Computed values

Ba$_3$Pb$_2$O$_3$ (P4/nmm, #129), (001) face | RPBE (remark: relaxed again to a volume 8% larger than its try's) | adsorption energy of H by RPBE 0.56 eV
Zr$_2$Nb$_2$Mn$_3$Fe$_3$Si$_2$ (P-6m2, #187) | r²SCAN | bulk modulus 143 GPa
Sc$_2$Co$_2$NiSi (Cmcm, #63), (112) face | RPBE | adsorption energy of N by RPBE -1.24 eV
CsNa$_3$C$_{24}$ (P-6m2, #187) | r²SCAN | formation energy 0.02 eV per atom
TaCu$_3$Po$_3$Se (R3m, #160), (0001) face | r²SCAN | surface energy 0.46 J/m²
SmNiGe (Pnma, #62) | r²SCAN | density 8.46 g/cm³ | states at Fermi level 0.72 per eV per atom
Cu$_2$PoO$_4$ (I4$_1$/a, #88) | r2SCAN+U | volume 11.3 Å³ per atom
CaPrPd6 (P4/mmm) | r²SCAN | shear modulus 44 GPa | Young's modulus 117 GPa
Ti(CN$_2$)$_2$ (Pn-3m, #224) | r²SCAN | density 1.17 g/cm³ | energy above competing phases 231 meV/atom | cohesive energy 5.92 eV/atom
LiMgInTe$_3$ (Cc, #9) | r2SCAN's harmonic phonons | zero-point shift of the gap at a fixed lattice, with r2SCAN's phonons -104 meV | shift of the gap at 300 K at a fixed lattice, with r2SCAN's phonons -292 meV
CuTaO$_3$ (C2/m, #12) | r²SCAN | formation energy -2.27 eV per atom
stillwellite-type BaBPO$_5$ | HSE06 | computed band gap 7.53 eV
Al$_6$As$_6$O$_{23}$ (Pm, #6), without spin polarization | r²SCAN | density 5.00 g/cm³ | cohesive energy 5.08 eV/atom
NdTiO$_2$N (P2$_1$2$_1$2$_1$, #19) | HSE06+D3 | formation energy -2.89 eV per atom
CaAl$_4$ (I4/mmm, #139), (103) face | r²SCAN | surface energy 0.82 J/m²
Ta$_2$Co$_3$IrGa$_2$ (P-4m2, #115) | r²SCAN | formation energy -0.43 eV per atom